First-principles data

Si (silicon), substitutional gold atom adjacent to vanadium at an interstitial site, charge +1, spin 1/2, about C2v symmetry, nucleus: Si with 4 Si at 2.33 to 2.42 Å and 1 V at 2.47 Å, 2.47 Å from the atom with the most spin, mean of 2 alike by PBEsol on HSE06 geometries (remark: the ground state is unsure; may be spin-contaminated) → Voronoi spin population of the atom 0.041 electrons
a-In-Ga-Zn-O (In:Ga:Zn = 2:3:1) containing an O_i defect, at a site where it rests at charge 0 as a peroxide ion, with O bonded to Ga at 1.97 Å, In at 2.33 Å, In at 2.57 Å, and O bonded to In at 2.28 Å, In at 2.43 Å, Fermi level at the conduction band minimum, against ½O2 by hybrid DFT (HSE06) (remark: a learned potential made the glass; not checked against measurements, and a related check on crystals missed; one site in one model) → E<sub>f</sub> (q = 0) 0.92 eV, E<sub>f</sub> (q = -2) -1.47 eV
gas-phase reaction AlH(CH3)2 + (CH3)2NNH2 → AlH(CH3N(CH3)NH)(CH3) + CH4 by ωB97X-D3(BJ) → ΔS<sub>rxn</sub> at 298 K and 1 bar -47.9 J/(mol K), ZPE contribution to the enthalpy of reaction 0.0 kJ mol⁻¹
a-In–Ga–Zn–O with cation ratio In:Ga:Zn = 2:1:1, O atom (bonded to 1 In, 1 Ga and 2 Zn; to 1 In, 1 Ga and 1 Zn without the defect; 2.65 Å from the defect) at an O vacancy with one H 2.2 Å away (charge -1; as H on metal; the missing O was bonded to 1 In and 2 Ga; the metals nearest to the vacant site are Ga at 1.0 Å, Ga at 1.8 Å, In at 2.7 Å, In at 3.0 Å and Zn at 3.4 Å) by LAK on r2SCAN geometries (remark: such values missed their lab check; a learned potential made the glass; metals trap two of the electrons, and in HSE06 such forms are almost never as stable as charge +1) → ¹⁷O quadrupolar coupling constant C_Q 2.57 MHz
substitutional Ru–V_Al pair diffusion along the Σ3 (111)[1-10] symmetric tilt grain boundary in CsCl-type IrAl by DFT (PBEsol) (remark: not checked against measurements; not relaxed in its magnetic state) → defect formation energy at the boundary minus that of the same defect in bulk IrAl 0.27 eV
free-standing (111) slab of monoclinic (P21/c) ZrO<sub>2</sub> with 6 cation layers, bare, doped with 1 Ge for Zr per 49 Å² cell, dopants in the middle layers by one-shot HSE06 on r2SCAN+rVV10 orbitals and geometries (remark: not checked against measurements; the k-mesh can miss a band edge) → ionization potential (IP) at the face with the higher vacuum level 7.85 eV, ionization energy (IE) on the side with the lower vacuum energy 7.65 eV, electron affinity of the surface with the higher vacuum level 2.74 eV, electron affinity (EA) on the lower-vacuum-level side 2.54 eV, theoretical E<sub>gap</sub> (counting any surface states) 5.11 eV
hydroxylated (-111) surface of monoclinic ZrO<sub>2</sub> with 4.5 bridging OH groups per nm², N atom (bonded to 2 H and C, and to Zr of the surface; donating an H bond to O) of intact adsorbed (3-aminopropyl)triethoxysilane, coverage 0.75 per nm² by r2SCAN+rVV10 (remark: a bond of the surface opens) → smallest bonded N–H distance 1.02 angstrom, longest N-H bond distance 1.03 angstrom, bonded N–C distance 1.47 angstrom, d(N–Zr_surf) 2.38 angstrom, length of the hydrogen bond donated to oxygen, measured between H and the acceptor 1.82 angstrom, height h above the top non-H atom of the adsorbate-free slab 1.0 angstrom
amorphous In-Zn oxide (In:Zn = 1:5), In atom (bonded to 6 O at 2.13 to 2.29 Å), defect-free, quenched sample 5 by r2SCAN with semicore states (remark: such values missed their lab check, which had only other elements; a learned potential made the glass) → ¹¹⁵In NMR quadrupolar coupling parameter C_Q 188 MHz
normal spinel magnesium aluminate, aluminum-site titanium (TiAl) by r2SCAN with HSE06 band edges (remark: this method missed its lab check on levels) → zero-phonon transition energy for hole capture by the q = 0 defect 4.34 eV, relaxation energy for hole capture in charge state 0 1.09 eV, average vibrational quantum for hole capture by a center of charge 0 81 meV, S (Huang–Rhys, lower bound) for h⁺ capture at q = 0 13.5, classical hole capture barrier (q = 0) 2.41 eV, emission linewidth at room temperature for hole capture by the 0 charge state 0.73 eV
TiSi2 (Fddd), I migration by the interstitial mechanism, at rest I takes a site of Si and pushes that atom out by PBEsol on rescaled r2SCAN geometries (remark: not checked against measurements; the small cell strains the interstitial, raising its energy; the small cell strains the saddle, raising its energy; one hop wasn't confirmed by a DFT saddle, so a barrier may be higher) → migration energy for three-dimensional diffusion excluding zero-point energy 3.18 eV, ZPE-corrected 3D migration barrier (ZPE from r2SCAN) 3.17 eV
zinc-blende SiGe, phosphorus–vacancy complex (PSi–VSi), an ordered alloy, net spin 0 μB at charge +1 and 1 μB at charge 0 by HISS (remark: the same atoms are lower as another defect; the spin is unsure) → mass-weighted displacement ΔQ between charge states +1 and 0 4.73 amu^½ Å, maximum displacement of any atom between the q = +1 and q = 0 geometries 0.29 angstrom
sapphire (alumina), aluminum-site iridium (IrAl), charge -2, spin 1, about C3 symmetry, nucleus: O with 4 Al at 1.84 to 2.00 Å, 4.87 Å from the atom with the most spin, mean of 3 alike by hybrid DFT (HSE06) (remark: this charge is never the stable one) → ¹⁷O A<sub>iso</sub> -1.63 MHz, axial component of the ¹⁷O hyperfine tensor, (A∥ − A<sub>iso</sub>)/2 -0.33 MHz, ¹⁷O C<sub>Q</sub> 3.09 MHz, EFG asymmetry (V<sub>xx</sub> − V<sub>yy</sub>)/V<sub>zz</sub> 0.43, Voronoi spin population of the atom 0.004 electrons, integrated p spin density inside the atomic PAW sphere 0.002 electrons
product-complex minimum on the gas-phase potential energy surface for the protolysis Mo(OH)F<sub>5</sub> + H<sub>2</sub>O → Mo(OH)<sub>2</sub>F<sub>4</sub> + HF, singlet by r2SCAN-D4//ωB97X-D3(BJ) (remark: not checked against measurements) → ΔH(298 K) relative to separated reactants -29.9 kJ mol⁻¹
uncharged aqueous species [Sc(C<sub>3</sub>H<sub>2</sub>O<sub>4</sub>)(OH)(H<sub>2</sub>O)<sub>4</sub>], pentagonal bipyramidal, singlet, ligand bound by 2 carboxyl O; ligand, in any protonation state: malonate by B3LYP-D4/C-PCM with 12 explicit outer waters → mean coordination bond length ⟨Sc–O(carboxyl)⟩ 2.155 angstrom, d<sub>avg</sub>(Sc–OH) 2.026 angstrom, mean Sc–O(aqua) distance 2.255 angstrom, total number of HBs donated to the outer solvating waters 8, H-bond count with outer waters (solute as acceptor) 6
indium vacancy near the interface of (110)-oriented In<sub>0.5</sub>Ga<sub>0.5</sub>As with Al<sub>2</sub>O<sub>3</sub>, 2.6 Å into the In0.5Ga0.5As from interface 2, the lower (110) face of In0.5Ga0.5As against Al2O3, at a site bonded to 4 As by DFT (r2SCAN) (remark: one site in one model; includes a wider rearrangement of the stack; the carrier is trapped on other atoms nearby; the defect moves or rebonds away from this site; not converged with the cell's size; a charge may be bound only by the small cell; an unsure charge correction; the same calculation in HSE06 missed its lab check) → U_eff (q = -2) -0.41 eV
diffusion of the pair of substitutional Ta and a vacancy on Al sites along the coincidence interface of Al3Sc(111) with O-terminated α-quartz SiO2(0001), matched at 3:4 surface cells, rotated by 30°, SiO2 strained by 1.7% and 1.7% by RPBE (remark: the same calculation in r2SCAN missed its lab check; an idealized interface; a lower structure may exist) → defect formation energy at the boundary minus that of the same defect in bulk Al<sub>3</sub>Sc -2.28 eV
a free-standing (010) film of 6 cation layers cut from polar orthorhombic (Pca21) Hf0.5Zr0.5O2, polar axis c, Hf and Zr in alternate planes, with 2 × (O replaced by NH) on each face per 27 Å² cell by r2SCAN+rVV10 (remark: not checked against measurements) → absolute in-plane shear surface stress parallel to the 5.06 Å cell edge 0.11 N/m
hydroxylated wz-ZnO(0001) (5.6 μ-OH nm⁻²), surface Zn atom (bonded to 4 O, and to F of the adsorbate; 1.1 Å below the adsorbate-free surface's top heavy atom) beside intact adsorbed ClF3, coverage 0.92 per nm² by r2SCAN ΔSCF on r2SCAN+rVV10 geometries (remark: its lab check passed, but had no case like this; the slab has an unscreened polarization field; partly dissociated, with a bond stretched by over 18%; at best metastable, as a reacted form is lower; a bond of the surface opens) → final-state contribution to the Zn 2p3/2 core-level shift relative to the substrate peak 0.40 eV
Ge (germanium), tin–vacancy complex (SnGe–VGe), in its lowest form at each charge by hybrid DFT (HSE06) → relaxation volume at charge -1, Fermi level at the top of the valence band -15.6 Å³, relaxation volume ΔV<sub>rel</sub> of the -1 charge state, Fermi energy at the conduction band edge -23.7 Å³, minimum dE_f/dε over defect orientations for biaxial tensile strain in the (001) plane, q = -1, E<sub>F</sub> at the VBM 82 meV/%, maximum dE_f/dε over defect orientations for biaxial tensile strain in the (001) plane, q = -1, E<sub>F</sub> at the VBM 112 meV/%, lowest slope of formation energy vs. tensile strain among defect orientations, uniaxial stress along [110], charge -1, Fermi level at the valence band maximum -33 meV/%, max. dE_f/dε over orientations (uniaxial stress ∥ [110], tensile ε > 0, q = -1, E<sub>F</sub> = E<sub>VBM</sub>) 113 meV/%
decomposition of surface-bound NiCl<sub>2</sub> to surface-bound NiCl and chlorine adatom on Ni(111) by r2SCAN+rVV10//rev-vdW-DF2 (remark: this method puts whole depositions too far uphill) → reaction energy with each species adsorbed separately 0.07 eV
α-AlF<sub>3</sub>(01-12) at its fivefold-coordinated site, ligand transfer F* + B(CH3)3 → CH3* + BF(CH3)2, which hands CH3 to a top Al atom (originally bonded to 5 F), 1.92 nm² cell by r2SCAN+rVV10 → ΔE<sub>ZPE</sub> for the barrier measured from the adsorbed state -0.03 eV, ZPE correction to E<sub>TS</sub> (referenced to separated reactants) 0.00 eV, change in zero-point energy on adsorption, before reaction 0.03 eV, ZPE correction to the reaction energy (separated reactants → separated products) -0.01 eV
amorphous hydrogenated silicon carbonitride (a-SiCN:H) containing 21 at.% hydrogen (Si<sub>46</sub>N<sub>32</sub>C<sub>26</sub>H<sub>28</sub> model), reaction Si-N + HCl → Si-Cl + H-N of one molecule with one Si-N bond, at one 1.73 Å bond picked as typical, with the attacked Si bonded to 2 N and 2 C, and the leaving N to 3 Si at angles of 121° and 122° to the bond by transition-state theory on r2SCAN+rVV10 (remark: not checked against measurements; the glass is a bond-switching model; this glass's gap and easiest reactions may be those of defects; may be several orders of magnitude too high; the attacked bond doesn't fully break; no tunnelling or back reaction) → decadic logarithm of the rate coefficient in s⁻¹ for a molecule in the site neighbouring the bond at 25 °C -2.8, decadic logarithm of the rate in s⁻¹, normalised per bond, with the dissolved molecules in equilibrium with 1 bar of gas at 25 °C -28.0
hexagonal lanthanum oxide, nitrogen–silicon complex (NO–SiLa), in its lowest form at each charge by hybrid DFT (HSE06) (remark: not checked against measurements) → lowest eigenvalue of the elastic dipole tensor in charge state -2, with the Fermi level at the VBM (positive for lattice expansion) 4.0 eV, median eigenvalue of P<sub>ij</sub> for q = -2 and E<sub>F</sub> = E<sub>v</sub> (positive = lattice expansion) 5.0 eV, P<sub>1</sub> in the -2 charge state for E<sub>F</sub> = E<sub>v</sub> (elastic dipole principal values ordered P<sub>1</sub> ≥ P<sub>2</sub> ≥ P<sub>3</sub>, positive for dilatation of the crystal) 10.6 eV
hydroxylated monoclinic HfO2(-111), with 2.3 terminal OH and 2.3 bridging OH per nm², band of the Si-Cl stretch of Cl bonded to Si (mixed with the skeletal bend at Si bonded to three Cl and two O; one mode per cell) at the reacting site after the step O-H* + SiCl4 → O-SiCl3* + HCl, 1.3 nm² cell by DFT (PBEsol) (remark: such values missed their lab check in r2SCAN+rVV10; the product may have lower forms) → band position (harmonic approximation) 495 1/cm
layered hexagonal (held flat) AlN with Mg on 12.5% of the cation sites and Zr on 12.5% of the cation sites, with the dopants filling adjacent basal planes in turn, stress-free, Al36Mg6Zr6N48 cell by DFT (PBEsol) (remark: the same calculation in HSE06 missed its lab check) → theoretical E<sub>gap</sub> (counting any defect levels) 2.31 eV
c-boron nitride, beryllium–magnesium complex (BeB–MgB), charge -1, spin 1/2, about Cs symmetry, nucleus: Mg with 4 N at 1.82 to 1.85 Å, part of the defect, 1.85 Å from the atom with the most spin by hybrid DFT (HSE06) (remark: the isotropic part lacks core polarization) → principal value of A(²⁵Mg) with the lowest magnitude 4.60 MHz, ²⁵Mg principal hyperfine coupling constant of intermediate magnitude 4.66 MHz, principal value of A(²⁵Mg) with the greatest magnitude -7.63 MHz
interstitial H near the SiO<sub>2</sub>/Ge(001) interface, 1.0 Å into the amorphous SiO2 from interface 2, bonded to 1 O at charge +1, bonded to 1 O at charge -1 by HISS (remark: one site in one model; shallow levels aren't counted; includes a wider rearrangement of the stack; the H stays a proton, with its electrons on the stack's own atoms) → equilibrium trap charge state with E<sub>F</sub> at E<sub>v</sub> of Ge 1 e, thermodynamically stable charge state for E<sub>F</sub> at the Ge CBM -1 e
amorphous indium-gallium oxide (3:1 In:Ga), In atom (bonded to 5 O; to 6 O without the defect; 3.32 Å from the defect) at an O vacancy holding two H (charge 0; as two H on metals; the missing O was bonded to 3 In and 1 Ga; nearest metals In at 2.1 Å, Ga at 2.2 Å, In at 2.3 Å, In at 2.4 Å and In at 3.3 Å) by DFT (r2SCAN) (remark: such values missed their lab check, which had only other elements; a learned potential made the glass; the sign means little, as η is near 1) → ¹¹⁵In NMR quadrupolar coupling parameter C_Q 193 MHz, electric-field-gradient (EFG) asymmetry η 0.96
β-silicon nitride (P6<sub>3</sub>/m), silicon-site carbon (CSi), net spin 0 μB at charge 0 and 1 μB at charge -1 by DFT (r2SCAN) (remark: one charge is never the lowest (negative U); from an extrapolated curve; such barriers missed their lab check, and real ones can be far lower) → classical barrier to electron trapping by the defect in charge state 0, from configuration-coordinate curves 0.07 eV, nonradiative electron capture barrier in the Marcus approximation, charge state 0 before capture 0.01 eV, non-radiative hole-capture barrier by Marcus theory, starting from charge state -1 0.49 eV
cubic boron arsenide, arsenic–silicon complex (AsB–SiB), charge -1 by DFT (r2SCAN) (remark: such values missed their lab check; one k-point can split like atoms by about 0.3 eV) → initial-state chemical shift of the arsenic 3d binding energy for one atom 3.9 Å from the centre of the defect, referenced to the perfect lattice -1.21 eV
CH<sub>2</sub>CH<sub>2</sub>OH adsorbed on Ir(111) with a precoverage of 2.9 PF<sub>3</sub> nm⁻², 1.03 nm² cell by RPBE//rev-vdW-DF2 (remark: the same calculation in rev-vdW-DF2 missed its lab check on clean surfaces) → formation energy relative to CH<sub>4</sub>(g), H<sub>2</sub>O(g) and H<sub>2</sub>(g) 2.60 eV, weakening of adsorption relative to the clean surface (positive if weaker) 0.19 eV
antipolar orthorhombic (Pbca) Hf0.5Zr0.5O2 with Ga on 12.5% of the cation sites and compensating vacancies on 3.12% of the O sites, clamped to the polar phase's (111) plane at +2% biaxial strain, in its own lowest orientation, one quasi-random Hf14Zr14Ga4O62 cell by r2SCAN+rVV10 → volume/cation 33.71 Å³, half the trace of the in-plane stress tensor (tensile positive) 7.6 GPa